Computed values

| Crystal | Symmetry | Case | Functional | Remark | Isotropic hyperfine coupling A<sub>iso</sub> of the ⁷³Ge nucleus [MHz] | ⁷³Ge dipolar hyperfine constant T (A∥ = a<sub>iso</sub> + 2T) [MHz] |
|---|---|---|---|---|---|---|
| diamond-cubic Ge | Fd-3m | Mg on Ge's site, at the measured lattice, charge -1, spin 1/2, about Cs symmetry, nucleus: Ge with 4 Ge at 2.45 Å, 3.89 Å from the atom with the most spin | HSE | not fully relaxed; probably depends on the cell's size; sensitive to the k-mesh; the isotropic part lacks core polarization | -2.84 | -1.95 |